{"formula": "Al-terminated CsCl-type RuAl(100) under a thin melt-quenched TiN layer", "case": "layer coverage 44 nm⁻², mean over 2 configurations, surface supercell area 142 Å²", "xc": "r2SCAN", "remark": "not checked against measurements; a learned potential made the layer; so thin a layer can crystallize, which makes the result depend on the cell; a wider cell would probably scatter more", "share of surface-reflected electrons that conserve k∥": 0.58, "electron band-switching probability on reflection": 0.26}
{"formula": "fcc Rh(111) with a F coverage of 8.0 atoms/nm², randomly deposited and annealed", "case": "averaged over 2 configurations, surface cell area 100 Å²", "xc": "r2SCAN", "remark": "not checked against measurements", "share of surface-reflected electrons that conserve k∥": 0.29, "electron band-switching probability on reflection": 0.53}